Simulation summary

We ran PBEsol ΔSCF on r2SCAN+rVV10 geometries on a Cl atom (in Cl2OV; bonded to V; one of 2 alike) of the adsorbed product of the step N-H* + VOCl3 → N-VOCl2* + HCl on β-Si3N4(0001) slab terminated by 6.0 NH2 and 6.0 NH per square nanometer of surface (adsorbed at an areal density of 0.67/nm²) (remark: its lab check passed, but had no case like this; the product may have lower forms; less sure, as electrons probably drifted into a level that the hole pulls down) and found that its core-level Cl 2p3/2 binding energy (from the vacuum level of the adsorbate-free surface, calibrated to one measured line) is 203.21 eV.
When the aqueous cleavage of the Si-O bond of Si(OH)3-OC2H5 (a cluster model of deposited SiO2) by water (helped by H3PO4) (explicit solvation by 3 further H2O, 1 mol dm⁻³ etchant, by an associative mechanism) is calculated with ωB97M-V/SMD//B3LYP-D4 (remark: this method missed its lab check; the change with temperature is unreliable), the Gibbs energy barrier at 80 °C (largest rise from the reactants or any minimum reached first) is 79.3 kJ/mol, the log10 of the Eyring rate per bond in s⁻¹ (80 °C, 1 mol/L of etchant) is 1.1, the Gibbs energy barrier at 160 °C (largest rise from the reactants or any minimum reached first) is 98.3 kJ/mol and the log10 of the Eyring rate per bond in s⁻¹ (160 °C, 1 mol/L of etchant) is 1.1.
We ran HSE06 on the Ag_Ga defect in beta-gallia [C2/m, monoclinic] (charge state -1, total spin 1/2, Ga site with CN = 6 (avg. Ga–O 2.00 Å), point group ≈ C1) and found that its net spin on all the Ag atoms is 0.56 electrons, its net spin on all the Ga atoms is 0.00 electrons and its net spin on all the O atoms is 0.44 electrons.
We ran LAK on r2SCAN geometries on InAlP2 (P-4m2) with Si on 6.25% of the Al sites (6.8×10²⁰ cm⁻³) (ordered alloy, periodic array of neutral dopants, at the undoped r2SCAN lattice, no spin-orbit coupling) (remark: not checked against measurements; the sampled k-points may miss some valleys) and found that its Fermi level above the conduction band edge is 0.179 eV.
When the reaction SiH2I2* → SiH2I* + I* on Si-terminated MnP-type RhSi(011) (axes b < a < c) precovered with 4.4 PF3 per nm² (slab area 1.58 × 10⁻¹⁴ cm² per cell) is calculated with optB88-vdW//rev-vdW-DF2 (remark: the same calculation in rev-vdW-DF2 missed its lab check on clean surfaces' barriers), the activation barrier from the adsorbed reactant is 1.26 eV, the reverse activation barrier from the separately adsorbed products is 1.45 eV and the energy of the transition state relative to the gas-phase reactant is 0.73 eV.
When an O atom (of a hydroxyl; neighbours In at 2.12 Å (which has 5 O), In at 2.19 Å (6 O); H at 0.988 Å; 0.99 Å from the defect) at interstitial H (charge +1; as a hydroxyl; nearest metals In at 2.5 Å, In at 2.6 Å, In at 2.7 Å, In at 2.8 Å and In at 3.0 Å) in amorphous In2O3 (a-In2O3) is calculated with r2SCAN with a full core hole (remark: such values missed their lab check; a learned potential made the glass), the shift of the onset of the O K-edge absorption (relative to the same atom without the defect) is 2.45 eV and the shift of the centroid of the O K-edge absorption (relative to the same atom without the defect) is 1.03 eV.
When the transition state of the gas-phase ligand exchange Al(CH3)2Cl + Si(CH3)3(N(CH3)2) → Al(N(CH3)2)(CH3)Cl + Si(CH3)4 (singlet pathway) is calculated with ωB97X-D3(BJ), the Al-C distance (breaking bond) is 2.08 Å, the Al-C Mayer bond order (breaking bond) is 0.63, the Si-N distance (breaking bond) is 2.08 Å, the Si-N Mayer bond order (breaking bond) is 0.55, the Al-N distance (forming bond) is 1.89 Å and the Al-N Mayer bond order (forming bond) is 0.71.
When bond cleavage in H2O* yielding OH* and H* on the (211) facet of Ir after preadsorption of 1.6 C5H4Et per nm² (slab area 1.82 × 10⁻¹⁴ cm² per cell) is calculated with rev-vdW-DF2 (remark: not checked against measurements), the reaction energy (each species adsorbed separately) is -0.75 eV.
When B on Al's site next to Ge on Al's site in wurtzite AlN [P63mc] (charge +1, Cs symmetry, local vibrational mode: the 2nd highest of 2, in a phonon gap) is calculated with HSE06 at r2SCAN's lattice (remark: its lab check passed, but had no case like this), the harmonic wavenumber is 610 cm-1.
We ran B3LYP-D4/C-PCM with no outer waters on [Rh(C3H4N2)(H2O)5]³⁺(aq) (octahedral, singlet, ligand bound by 1 ring N, protonated at ring N; ligand, in any protonation state: pyrazole) and found that its O-H bond length of the most positive H is 0.976 Å, its zero-point energy is 539.5 kJ/mol and its coordination number of Rh is 6.
We ran HSE06 on Ar migration by the interstitial mechanism in cubic BAs [F-43m] (path: the lowest for long-range travel, charge 0) (remark: not checked against measurements) and found that its migration barrier is 1.83 eV, its migration volume (positive if pressure raises the barrier) is 4.5 Å³, its slope of the migration barrier with tensile biaxial strain in the (001) plane (minimum over orientations) is -86 meV/%, its slope of the migration barrier with tensile biaxial strain in the (001) plane (maximum over orientations) is -16 meV/%, its slope of the migration barrier with tensile strain under uniaxial stress along [110] (minimum over orientations) is -129 meV/% and its slope of the migration barrier with tensile strain under uniaxial stress along [110] (maximum over orientations) is 48 meV/%.
We ran r²SCAN on polar orthorhombic (Pca21) HfO2 with La on 6.25% of the cation sites and compensating vacancies on 1.56% of the O sites ((111) film at 0% biaxial strain, one quasi-random Hf30La2O63 cell, uniform polarization reversal with the polar and spacer layers swapping roles) (remark: not checked against measurements; another path to the same state is lower) and found that its switching barrier is 65.7 meV per formula unit.
When a surface Zr atom (bonded to 7 O, and to O of the adsorbate; 1.2 Å below the adsorbate-free surface's top heavy atom) beside intact adsorbed RuCpEt(CO)2 on hydroxylated monoclinic ZrO2(-111) surface (4.5 bridging OH/nm²) (adsorbed at an areal density of 0.75/nm²) is calculated with PBEsol ΔSCF on r2SCAN+rVV10 geometries (remark: its lab check passed, but had no case like this; its calibration, in a metal, may not carry over; less sure for a transition metal in a compound), the core-level Zr 3d5/2 binding energy (from the vacuum level of the adsorbate-free surface, calibrated to one measured line) is 186.25 eV.
We ran r2SCAN on HSE06 geometries on Mg on Hf's site next to interstitial Li in monoclinic HfO2 [P21/c] (charge 0, spin 1/2, about C1 symmetry, nucleus: Hf with 7 O at 2.08 to 2.25 Å, 2.25 Å from the atom with the most spin) (remark: this charge is never the stable one) and found that its net spin on the atom (in its Voronoi cell) is -0.011 electrons.
When the Rh_In defect in InAl3P4 [P-43m, cubic] (atomically ordered alloy) is calculated with r²SCAN (remark: this charge state isn't settled), the Bader charge of the Rh atom (defect charge 0) is 0.07 e.
When Re on Zn's site in MgZn7Se8 [F-43m] (an ordered alloy, on the 4b site with 4 Se neighbours at a mean 2.47 Å) is calculated with DD-RSH-CAM (remark: a charge may not be stable), the highest stable charge is 3 e.
When the aqueous cleavage of the Si-O bond of Si(OH)3-OSi(OH)2F (a cluster model of SiO2) by OH⁻ (3 further explicit waters, etchant at 1 mol/L, associative path) is calculated with ωB97M-V/C-PCM//B3LYP-D4 (remark: this method missed its lab check), the Gibbs energy of the reactant complex relative to the separated reactants (25 °C) is -51.9 kJ/mol, the Gibbs energy of the first transition state relative to the separated reactants (Si-O forms and 2 H transfers, 25 °C) is 21.2 kJ/mol, the Gibbs energy of the intermediate relative to the separated reactants (adduct, 25 °C) is -15.5 kJ/mol, the Gibbs energy of the second transition state relative to the separated reactants (Si-O breaks, 25 °C) is 4.8 kJ/mol and the Gibbs energy of the product complex relative to the separated reactants (25 °C) is -31.5 kJ/mol.
We ran r2SCAN ΔSCF on r2SCAN+rVV10 geometries on a C atom (in C5H5Ni; bonded to H, 2 C and Ni; one of 5 alike) of the adsorbed product of the step Si-H* + NiCp2 → Si-Ni(C5H5)* + CpH on Si(100)-(2×1) with two H atoms per dimer, one at each end (adsorbed at an areal density of 0.85/nm²) (remark: not checked against measurements; the product may have lower forms) and found that its initial-state part of the C 1s shift (relative to C bonded to 4 H in gaseous CH4) is 1.82 eV.
We ran PBEsol on a Hf adatom on Nb(110) (remark: the same calculation in r2SCAN+rVV10 missed its lab check on metal adatoms) and found that its adsorption energy from the free atom (negative if bound) is -6.028 eV.
We ran PBEsol on a single Co adatom on Ta(110) with Ag in a quarter of its top layer (remark: the same calculation in r2SCAN+rVV10 missed its lab check on metal adatoms; functionals disagree on its spin; the added element's arrangement is assumed) and found that its adsorption energy from the free atom (negative if bound) is -5.273 eV.
When the aqueous cleavage of the B-O bond of B(OH)F-OSi(OH)3 (a cluster model of borosilicate glass) by F⁻ with NH4⁺ (3 extra explicit H2O, [preassociated etchant] = 1 M, associative mechanism) is calculated with ωB97M-V/C-PCM//B3LYP-D4 (remark: this method missed its lab check; the change with temperature is unreliable; rough, as its top isn't a saddle), the log10 of the Eyring rate per bond in s⁻¹ (80 °C, 1 mol/L of preassociated etchant) is 1.0.
When an Al atom (bonded to 4 N at 1.84 to 2.21 Å; 2.7 Å from the defect's centre; 0.8 Å into the Al0.25Ga0.75N from the interface at the Ga face (0001) of GaN) at an N vacancy (charge +3; 3.5 Å into the Al0.25Ga0.75N from the interface at the Ga face (0001) of GaN) in a stack of coherently strained Al0.25Ga0.75N on GaN(0001) is calculated with r2SCAN ΔSCF on HSE06 geometries (remark: atoms' shifts narrowly missed their lab check; one small model of the interface; the alloy is an ordered stand-in; the frozen core made Al's shifts 12% off in test molecules), the core-level Al 2p binding-energy shift (relative to the same atom without the defect) is 1.48 eV.
When the gas-phase dissociative ionization e⁻ + IrCp(NCMe) → Ir(NCMe) + Cp⁺ + 2 e⁻ (NCMe: acetonitrile) is calculated with PBE0-D3(BJ)//ωB97X-D3(BJ) (remark: not checked against measurements), the thermochemical threshold energy at 0 K is 12.98 eV.
When Nb substituting for Mo next to F substituting for S in free-standing single-layer 2H-MoS2 is calculated with rev-vdW-DF2 (remark: not checked against measurements), the formation energy when neutral (from bcc Nb, F2 gas, bcc Mo and α-S) is -2.30 eV.
We ran binary-encounter-Bethe (BEB) theory on G0W0 levels//ωB97X-D3(BJ) on gaseous Ga(OH2) (name: aquagallium) (remark: not checked against measurements) and found that its total electron-impact ionization cross section at 50 eV is 7.27 Å², its total electron-impact ionization cross section at 70 eV is 7.27 Å², its total electron-impact ionization cross section at 100 eV is 6.87 Å², its total electron-impact ionization cross section at 200 eV is 5.47 Å², its total electron-impact ionization cross section at 500 eV is 3.40 Å² and its total electron-impact ionization cross section at 1000 eV is 2.16 Å².
We ran HISS + transition-state theory with a kT/h prefactor on a regular O atom near the interface of Al2O3 on cation-terminated In0.5Ga0.5As(001) (1.5 Å into the amorphous Al2O3 from interface 2, the lower cation-terminated (001) face of In0.5Ga0.5As against Al2O3, total charge +1, reaction: H in a bond of the channel → H on the interface's O) (remark: one path at one site in one model; the bonds that change differ from those named; the products have a lower arrangement; not checked against measurements) and found that its log10 of the zero-point-corrected reverse rate per second (at 125 °C) is -9.4 and its log10 of the zero-point-corrected reverse rate per second (at 400 °C) is 0.0.
When the ligand transfer F* + SiI4 → I* + SiFI3, which hands I to a top Zn atom (originally bonded to 4 F and 1 O) on fluorinated wurtzite ZnO(10-10), with 11.9 F per nm² (1.34 nm² cell) is calculated with r2SCAN+rVV10 (remark: not checked against measurements; the surface is metastable, as it has a lower form), the adsorption energy before reaction (negative if bound) is -0.71 eV, the reaction energy (from the separated reactants to the separated products) is -1.37 eV, the reaction energy (from the separated reactants to the adsorbed products, before desorption) is -1.99 eV and the desorption energy of the gaseous product is 0.62 eV.
When the Hf_Al-C_O complex in sapphire (aluminium oxide) (charge 0, spin 1/2, about C1 symmetry, nucleus: O with 4 Al at 1.86 to 1.97 Å, 2.63 Å from the atom with the most spin) is calculated with HSE06, the net p spin on the atom (in its PAW sphere) is 0.025 electrons.
We ran LAK on r2SCAN geometries on an O atom (bonded to 1 Ga and 2 Zn; 3.11 Å from the defect) at an O vacancy holding two H (charge 0; as two H on metals; the missing O was bonded to 1 Ga and 2 Zn; nearest metals Ga at 1.8 Å, Zn at 2.0 Å, Zn at 2.1 Å, Zn at 2.8 Å and Zn at 3.7 Å) in amorphous GaZnO_x (Ga/Zn = 1/1) (remark: such values missed their lab check; a learned potential made the glass) and found that its quadrupole coupling C_Q of ¹⁷O is 4.93 MHz.
When P trapped at a vacancy of Ta in TaSi2 [P6222] (P next to 7 Si and 2 Ta) is calculated with r²SCAN (remark: rough, from a coarse k-mesh), the relaxation volume is 2.4 Å³.
We ran r²SCAN on B-site-doped BAs (F-43m) with 5.7×10²⁰ Sn atoms per cm³ (1.56% of that sublattice) (without spin-orbit coupling, periodic arrangement of neutral dopant atoms, undoped bulk r2SCAN cell dimensions) (remark: the same calculation in HSE06 missed its lab check) and found that its calculated change in the band gap on doping (between the host-like band edges) is -0.058 eV.
We ran r²SCAN on an In atom (bonded to 5 O; 3.65 Å from the defect) at an O vacancy with one H 2.4 Å away (charge -1; as H on metal; the missing O was bonded to 2 In, 1 Ga and 1 Zn; the metals nearest to the vacant site are In at 1.7 Å, Ga at 1.9 Å, Zn at 2.3 Å, In at 2.6 Å and Zn at 3.4 Å) in amorphous 1:3:6 indium-gallium-zinc oxide (remark: not checked against measurements; a learned potential made the glass; it may ionize in a larger cell; metals trap two of the electrons, and in HSE06 such forms are almost never as stable as charge +1; without the cell's charged background, about 0.2 eV higher per unit of positive charge; with the core hole its sign may differ) and found that its initial-state In 1s binding-energy shift (relative to its element's mean in the defect-free film) is -0.15 eV and its initial-state In 1s binding-energy shift (relative to the same atom without the defect) is -0.10 eV.